Calculated properties

Q: What does HSE06 hybrid DFT give for C22H28Br2N4O2PtS2 [P-1]?
A: The calculated min. direct gap is 3.26 eV, the calculated band-gap energy (incl. SOC) is 3.14 eV and the calculated smallest direct gap including spin–orbit coupling (SOC) is 3.14 eV.

Q: What does HSE06 hybrid DFT give for Na2SrThO4 [P2/m]?
A: The calculated min. direct gap is 5.03 eV, the calculated band-gap energy (incl. SOC) is 4.66 eV and the calculated smallest direct gap including spin–orbit coupling (SOC) is 4.91 eV.

Task: estimate the HSE06 hybrid DFT result for Rb6MgO4 [P63mc].
Answer: calculated min. direct gap 2.63 eV and calculated band-gap energy (incl. SOC) 2.63 eV

Q: What does HSE06 hybrid DFT give for AgF [P21/m]?
A: The calculated min. direct gap is 2.31 eV, the calculated band-gap energy (incl. SOC) is 1.19 eV and the calculated smallest direct gap including spin–orbit coupling (SOC) is 2.22 eV.
Measurements on AgF (Fm-3m) find a smallest direct gap of 4.63 eV (single crystal, direct transition at zone centre). Measurements on AgF (rocksalt, Fm-3m) find a band gap of 2.8 eV (indirect).

Q: What does HSE06 hybrid DFT give for LiSrPuO5 [C2/c]?
A: The calculated min. direct gap is 3.20 eV.

Q: What does HSE06 hybrid DFT give for C12H7FeNO3S3 [P21]?
A: The calculated min. direct gap is 1.55 eV and the calculated band-gap energy (incl. SOC) is 1.49 eV.

Task: estimate the HSE06 hybrid DFT result for TlCrP2S7 [C2].
Answer: calculated min. direct gap 2.91 eV and calculated band-gap energy (incl. SOC) 2.87 eV

Q: What does HSE06 hybrid DFT give for AsO2 [Pnma]?
A: The calculated min. direct gap is 5.74 eV and the calculated band-gap energy (incl. SOC) is 5.53 eV.